Computed values

Formula  Space group  System  Theory  Result
cooperite (platinum monosulfide)  -  tin incorporated on the platinum sublattice (Sn_Pt), 1/16 substitution  r2SCAN  cell length a 3.520 Å; c 6.157 Å; mean distance between the dopant and its 4 nearest neighbours 2.606 Å; per-atom volume change ΔV/V0 2.154 %
BaNiSnGe2  Fmm2  -  r2SCAN  cell length a 6.536 Å; b lattice parameter 6.554 Å; c 10.34 Å; crystal density 6.900 g/cc; avg. NN distance rNN 2.690 Å; mean Ba–neighbor distance (17 nearest neighbors) 3.506 Å
Cu1 Se3 Tl1 Zr1  Cmcm, orthorhombic  neutral selenium vacancy (V_Se) (4-fold site), relative to the pure elements, supercell of 36 atoms  PBEsol  E_f 2.7 eV
B3 Cs1 H3  Fm-3m, cubic  neutral native cesium interstitial (Cs_i), 28-atom supercell  HSE06  calculated maximum bandgap in the neighbourhood of the Fermi energy 4.076 eV; calculated E_gap (HOMO-LUMO) 0.000 eV